With r2SCAN-D4//ωB97X-D3(BJ), we obtain for the gas-phase dissociative ionization e⁻ + HfCl2(OEt) → HfCl(OEt) + Cl⁺ + 2 e⁻ (remark: not checked against measurements; the spin-orbit correction may lower a closed shell slightly too much) a thermodynamic threshold energy at 0 K of 18.46 eV.
Calculations on the reaction W(CO)6 → W(CO)5* + CO on amorphous Si$_3$N$_4$ with 4.3 NH$_2$ and 4.3 NH per 100 Å² of surface (surface cell area 1.16 nm², p = 10 Pa) with transition-state theory on optB88-vdW//r2SCAN+rVV10 (remark: not checked against measurements; its edge-sharing tetrahedra may be unusually reactive; one patch of a glass that a learned potential made; the slab has a lower form; with estimated vibrations) yield a decadic logarithm of the rate constant for release of the gaseous product from the surface in s⁻¹ at 250 °C of 12.8.
Calculations on the gas-phase dissociation SnH2(OMe2)⁺ → SnH(OMe2) + H⁺ with ωB97M-V//ωB97X-D3(BJ) (remark: not checked against measurements) yield a dissociation energy D_0 of 8.92 eV.
Calculations on Ru(0001) with adsorbed BH$_2$OC(CH$_3$)(CHC(CH$_3$)(O)) with r2SCAN+rVV10//rev-vdW-DF2 (remark: the same calculation in rev-vdW-DF2 missed its lab check on binding energies) yield a Gibbs adsorption energy within the harmonic approximation at 200 °C and 10 Pa of -1.89 eV, a Gibbs adsorption energy within the harmonic approximation at 300 °C and 10 Pa of -1.58 eV and a Gibbs adsorption energy within the harmonic approximation at 400 °C and 10 Pa of -1.26 eV.
Calculations on an O atom (in C2H4O2; bonded to C, and to Si of the surface) of reacted acetic acid (inserted into a surface Si-Si bond) on (NH$_2$ + H)/Si(100)-(2×1) (one pair per dimer, all NH$_2$ on one side of the row) (adsorbed at an areal density of 0.85/nm²) with HSE06 ΔSCF on r2SCAN+rVV10 geometries (remark: not checked against measurements; other products may be lower) yield an O 1s binding energy shift relative to O bonded to C in gas-phase AcOH of -2.40 eV.
With HSE06 hybrid DFT, we obtain for a single O atom adsorbed on a free-standing β-arsenene monolayer a favoured charge state q for E$_F$ in the middle of the gap of 0.00 e and a unique stable charge state of 0.00 e.
Calculations on oxygen vacancy near the a-ZrO$_2$/a-Al$_2$O$_3$ interface (0.1 Å from interface 1 in a-Al$_2$O$_3$, coordinated by 1 Al and 2 Zr) with r2SCAN meta-GGA (remark: one site in one model; a metastable level in HSE06; the glass itself may hold the carrier; a nearby site is lower; a lower state of another sort isn't counted; the same calculation in HSE06 missed its lab check) yield an E(0/-1) − E$_V$, with E$_V$ of amorphous ZrO$_2$ of 3.66 eV.
With r2SCAN meta-GGA, we obtain for cubic In$_2$O$_3$ (Ia-3) doped with 1.9×10²¹ cm⁻³ Cl (4.17% of the O sites) (periodic neutral impurities, r2SCAN lattice of the undoped host, spin-orbit coupling neglected) (remark: not checked against measurements) a Fermi energy measured from the bottom of the conduction band for rigid filling of the undoped host bands with as many electrons of 1.691 eV and a N(E$_F$) of the undoped host with rigid bands filled to the same electron concentration of 2.4e+21 per eV per cm³.
With r2SCAN on HSE06 geometries, we obtain for Au on the Ga site in GaInO$_4$Zn (#10) (Ga and Zn ordered in rows, charge +1, spin 1/2, about Cs symmetry, nucleus: Ga with 5 O at 1.89 to 2.10 Å, 2.1 Å from the atom with the most spin) a ⁶⁹Ga nuclear quadrupole coupling eQV_zz/h of 19.5 MHz and an atomic spin population (Voronoi partitioning) of -0.005 electrons.
With PBE0-D3(BJ)//ωB97X-D3(BJ), we obtain for the gas-phase dissociative electron attachment e⁻ + CoCl2(PMe3) → CoCl(PMe3) + Cl⁻ (remark: not checked against measurements) a thermodynamic threshold energy at 0 K of 0.13 eV.
Calculations on the isolated neutral Ar–Mn diatomic system (different orbitals for different spins, lowest state found) with scalar-relativistic MP2 (remark: unlike r2SCAN's) yield a difference between the numbers of majority- and minority-spin electrons at 1.5 Å of 5.
With transition-state theory on r2SCAN+rVV10, we obtain for an isolated Mo adatom at an Cu-alloyed close-packed step edge on Mo(110) (Cu in alternate edge sites) (remark: this method missed its lab check on barriers; the adatom is metastable, as it's lower once it enters or rearranges the surface; the slab's magnetism may be an artefact; the added element's arrangement is assumed) a Γ$_{hop}$ per path on the terrace at 25 °C of 37 s⁻¹, a Γ$_{hop}$ per path on the terrace at 100 °C of 5400 s⁻¹, a Γ$_{hop}$ per path on the terrace at 250 °C of 1.5e+06 s⁻¹ and a Γ$_{hop}$ per path on the terrace at 400 °C of 3.5e+07 s⁻¹.
With r2SCAN+rVV10, we obtain for polar orthorhombic Hf$_{0.5}$Zr$_{0.5}$O$_2$ with Ce substituting for 6.25% of the cations (σ = 0, single SQS configuration, Hf$_{15}$Zr$_{15}$Ce$_2$O$_{64}$) (remark: not checked against measurements) a ⟨ε$_∞$⟩ of 5.03.
With r2SCAN+rVV10, we obtain for the short-circuited TaN(111)/wz-ZnO(0001)/TaN(111) heterostructure with each electrode terminated by its N plane (8 cation planes thick, rock-salt TaN strained to fit the film, abrupt single-domain model, at the interface that the polarization points toward) (remark: not checked against measurements; an electrode reconstructed) an interfacial Zn–N contact density (Zn in the film, N in the electrode) of 11.1 per nm², a minimum Zn(film)–N(electrode) interatomic distance d$_{min}$ of 2.00 Å and an average Zn–N contact length (Zn in the film, N in the electrode) of 2.00 Å.
Calculations on the gas-phase dissociation GeH2Me → GeHMe + H with r2SCAN-D4//ωB97X-D3(BJ) (remark: not checked against measurements) yield a dissociation energy at 0 K of 2.52 eV.
Calculations on the TiCl$_2$(NH$_2$)⁻ + Cl dissociation channel of electron attachment to an isolated TiCl$_3$(NH$_2$) molecule with CCSD(T)//ωB97X-D3(BJ) (remark: not checked against measurements; some of this molecule's thresholds have a large triples correction) yield a thermodynamic threshold energy at 0 K of 2.95 eV.
With binary-encounter-Bethe (BEB) theory on Hartree-Fock orbitals with an ωB97M-V threshold, we obtain for gaseous SbHF (name: fluorohydridoantimony) (remark: not checked against measurements) a total electron impact ionisation cross-section at 70 eV of 5.52 Å², a total electron impact ionisation cross-section at 100 eV of 5.30 Å², a total electron impact ionisation cross-section at 200 eV of 4.18 Å², a total electron impact ionisation cross-section at 500 eV of 2.47 Å² and a total electron impact ionisation cross-section at 1000 eV of 1.50 Å².
With HSE06 ΔSCF on r2SCAN+rVV10 geometries, we obtain for a C atom (bonded to 3 H and O) of intact adsorbed SiMe3(OMe) on bare α-Al$_2$O$_3$ (0001) substrate (adsorbed at an areal density of 0.73/nm²) (remark: not checked against measurements; at best metastable, as a reacted form is lower) a core-level C 1s binding-energy shift (relative to C bonded to 3 H and O in gaseous SiMe3(OMe)) of 0.11 eV.
With PBEsol ΔSCF on r2SCAN+rVV10 geometries, we obtain for a surface Ta atom (bonded to 5 N, and to Cl of the adsorbate; 0.6 Å below the adsorbate-free surface's top heavy atom) beside reacted Cl2 (split into 2 × Cl (on Ta)) on TaN(100) (cubic, clean, distorted) (adsorbed at an areal density of 0.65/nm²) (remark: its lab check passed, but had no case like this; the thin slab distorts; the surface is metastable, as it has a lower form; the slab is probably too thin, so it may be 0.4 eV off; its calibration, in a metal, may not carry over; other products may be lower) a Ta 4f7/2 binding energy (referenced to the Fermi level, calibrated to one measured line) of 23.63 eV.
Calculations on F at an interstitial site in Al$_2$Cu (#140) (θ-phase supercell with 96 lattice sites) with r2SCAN meta-GGA (remark: leaves out electrons at density maxima between the atoms) yield a q$_{Bader}$(F) of -1.02 e.
Calculations on monoclinic P21/c ZrO$_2$ with 9.38% cation-site Ba doping and 4.69% of O sites vacant for charge compensation (σ = 0, single SQS configuration, Zr$_{29}$Ba$_3$O$_{61}$) with HSE06 on r2SCAN+rVV10 geometries (remark: not checked against measurements; the polar phase is strongly distorted) yield an energy relative to the polar o-phase (Pca2_1) of -7.7 meV per formula unit.
With HSE06 hybrid DFT, we obtain for interstitial H near the interface of Si$_{0.5}$Ge$_{0.5}$ strained to Si(001) (d = 6.8 Å into Si from interface 1, 2-fold Si coordination for q = +1, 1-fold for q = -1) (remark: one site in one model; a metastable level; this method missed its lab check) an E$_t$ − E$_v$ (0/-1), Si of 0.63 eV and an energy from the 0/-1 defect level up to the conduction band minimum of silicon of 0.50 eV.
With a mean-field microkinetic model on optB88-vdW//rev-vdW-DF2 (worse than guessing on published processes), we obtain for the NiSi film grown by thermal ALD from sequential NiCl$_2$ and SiH$_2$Cl$_2$ exposures, in that order, on Ni/Si-terminated NiSi(111) (doses: 10 Pa for 2 s then 100 Pa for 10 s, with 5 s purges) (remark: this model missed its lab check; growth from the precursor alone may be false; a dose's limit may be the assumed depth at some temperatures; near this end, growth that counts as self-limited may still rise with the dose) a low-temperature edge of the ALD window for temperatures scanned from 50 to 400 °C of 375 °C and a T$_{max}$ of the ALD window (temperature scan from 50 to 400 °C) of 400 °C.
With transition-state theory on ωB97M-V//r2SCAN+rVV10, we obtain for the reaction MoOCl4 → MoOCl2* + Cl* + Cl* (in which further bonds part too, opening one of the surface's Si-O bonds) on dried a-SiO$_2$ with strained, exposed Si sites and 1.4 free OH/nm² (surface cell area 1.45 nm², p = 10 Pa) (remark: r2SCAN+rVV10 missed its lab check on sticking probabilities; a lower path may exist; one patch of a glass that a learned potential made; the slab has a lower form; with estimated vibrations) a log10[k(250 °C)/s⁻¹] for the adsorbed precursor state reacting of 12.0.